compound & symmetry & method & remark & highest phonon wavenumber at q = 0 (without LO–TO splitting) [1/cm] \\
\hline
CdSnO$_{3}$ & No. 63 & AM05 & without LO-TO splitting & 652 \\